DFT results

Q: What does the study of a defect (r²SCAN+rVV10, against HSE06's band edges) give for interstitial H (H_i) in LiCu2I3 (No. 36)?
A: The E_f(defect) at EF = (EV + EC)/2 for the most favorable chemical potentials is 1.08 eV.

Task: estimate the r2SCAN meta-GGA result for a Pt5PbP(1 1 3) slab (No. 123).
Answer: E_surf 1.07 J/m2

Task: estimate the r2SCAN meta-GGA result for an Ir2Si(0 0 1) slab (No. 62).
Answer: WF 5.05 eV

Task: estimate the r2SCAN meta-GGA result for a PaON(1 0 1) slab (No. 129).
Answer: E_surf 1.14 J/m2

Q: What does DFT (PBE) give for CsNi2P2 (No. 139)?
A: The density ρ is 4.84 g/cm³, the energy above the convex hull of competing phases is -24 meV/atom, the cohesive energy is 3.95 eV per atom and the density of states at the Fermi energy is 0.47 per eV per atom.

Q: What does HSE06 hybrid DFT give for HgInGaS4 (I-4)?
A: The calculated VBM–CBM gap is 2.39 eV.
Experiment gives HgInGaS4 (hexagonal) a band gap of 2.41 eV.

Task: estimate the r2SCAN meta-GGA result for GdMg2Ni9 (No. 166).
Answer: maximum on-site magnetic moment 7.06 μ_B, magnetic polarization J 0.28 T, magnitude of the spin polarization at the Fermi level 51 % and energy advantage of parallel spin alignment over the best alternative arrangement -54 meV per magnetic atom

Q: What does VASP (PBE) give for As in Si(001) under Sb at Δμ = −0.4 eV?
A: The excess surface free energy per unit area is 0.716 J/m2, the critical Δμ for surface clearing is -0.906 eV, the average surface stress is -0.141 N/m, the distance in μ from phase coexistence is 0.50 eV and the segregation energy ΔE_seg is -1.10 eV.